DFT results

| crystal | symmetry | system | method | remark | result | lab value |
|---|---|---|---|---|---|---|
| NaIrP | P4/nmm | - | DFT (r2SCAN) | - | formation energy -0.58 eV/atom | - |
| I6MgTi2 | R-3m, rhombohedral | - | r2SCAN+rVV10 | - | formation energy -1.02 eV/atom | - |
| cubic double perovskite CrO6OsSr2 | - | - | DFT (r2SCAN) | - | computed band gap 0.95 eV | - |
| Li2CrO4 | I-42m | - | DFT-PBE | - | net magnetic moment 0.00 μB/atom | - |
| NiO8Sb2Tl | Immm, orthorhombic | - | DFT (r2SCAN) | - | computed band gap 0.99 eV | - |
| Ba3Ir2O9 | R-3m | transition: Néel | r2SCAN linear response, Monte Carlo | - | Néel temperature by linear response 174 K | - |
| CuLi2P3Sr3 | P-62m, hexagonal | - | r2SCAN+rVV10 | - | computed band gap 0.44 eV | - |
| F6Li2Sn | Fddd, orthorhombic | - | DFT (r2SCAN) | - | formation energy -2.95 eV/atom | - |
| K3MgO6SbSr | C2, monoclinic | - | DFT (r2SCAN) | - | computed band gap 3.40 eV | - |
| CoIn5Sr | P4/mmm, tetragonal | - | DFT (r2SCAN) | - | computed band gap 0.00 eV | - |
| B2Os4RuTa2W | P4/mbm, tetragonal | - | DFT-PBE | - | density 17.58 g/cm³; energy above competing phases 33 meV/atom; cohesive energy 8.10 eV/atom; states at Fermi level 0.22 per eV per atom | - |
| Cu4NaSe4 | P63/mmc, hexagonal | - | DFT (r2SCAN) | - | volume 19.6 Å³/atom | - |
| Cs2TlSbCl6 | Fm-3m | - | r2SCAN+rVV10 | - | density 3.81 g/cm³; energy above competing phases 35 meV/atom; cohesive energy 3.10 eV/atom | - |
| Cl2NTa | P21/m, monoclinic | - | r2SCAN+rVV10 | - | formation energy -1.46 eV/atom | - |
| BaCuGd2O5 | P4/mbm, tetragonal | - | DFT-PBE | - | computed least direct gap 0.90 eV | - |
| Cs2GdO4Tl | R-3m, rhombohedral | - | DFT (r2SCAN) | - | formation energy -1.93 eV/atom | - |
| GdPW | P-62m, hexagonal | - | DFT (r2SCAN) | - | largest atomic moment 6.97 μB; magnetisation 1.25 T; size of the spin polarisation at Fermi level 63 % | - |
| Cu2HfBr6 | R-3 | - | r2SCAN+rVV10 | - | net magnetic moment 0.00 μB/atom | - |
| Ru2Sm | P6/mmm, hexagonal | - | DFT-PBE | - | bulk modulus 119 GPa | - |
| stannite-type Cu2SiTe4Zn | - | - | DFT (r2SCAN) | - | density 5.71 g/cm³; energy above competing phases 8 meV/atom; cohesive energy 3.11 eV/atom | density 5.77 g/cm³ (stannite, 300 K, X-ray) |
| LaMgAg | P-62m | - | DFT (r2SCAN) | - | net magnetic moment 0.00 μB/atom | - |
| Cl4V | P2/m, monoclinic | - | r2SCAN+rVV10 | - | density 2.77 g/cm³; cohesive energy 3.50 eV/atom | - |
| La2S5Sn | Pbam, orthorhombic | - | G₀W₀@r2SCAN | - | least direct gap by G0W0 from r2SCAN 0.84 eV; excess of the least direct gap over the band gap by G0W0 from r2SCAN 0.15 eV | - |
| AuCd2H2Rh | P4/mmm, tetragonal | - | DFT (r2SCAN) | - | net magnetic moment 0.00 μB/atom | - |
| Ca2CoMnSi2 | P4/nmm, tetragonal | - | DFT (r2SCAN) | - | largest atomic moment 3.70 μB; magnetisation 0.00 T; size of the spin polarisation at Fermi level 0.0 %; lead of parallel spins over the best other order -147.5 meV per magnetic atom | - |
| perovskite MnO3V | - | - | DFT (r2SCAN) | the magnetic order is undecided | largest atomic moment 4.01 μB; magnetisation 1.43 T; size of the spin polarisation at Fermi level 100 %; lead of parallel spins over the best other order 1 meV per magnetic atom | - |
| IrSbTe | P213, cubic | start: r²SCAN | GW (G₀W₀@r2SCAN) | - | computed band gap 1.08 eV | - |
| BFeNb | P-62m, hexagonal | - | r2SCAN, by a search for non-collinear orders | - | net moment with spins free to turn 0.00 μB per formula unit | - |
| Cs3NiO6 | P-1, triclinic | - | r2SCAN+U | - | volume 23.5 Å³/atom | - |
| LiO6RbSb2 | P63/mcm, hexagonal | - | r2SCAN+rVV10 | - | shear modulus 29.4 GPa; Young's modulus 75.8 GPa | - |
| α-AlH6Li3 | - | - | DFT (r2SCAN) | - | density 1.03 g/cm³; energy above competing phases -16 meV/atom; cohesive energy 2.57 eV/atom | density 1.02 g/cm³ |
| Ti2B2C | R-3m | - | DFT-PBE | - | formation energy -0.97 eV/atom | - |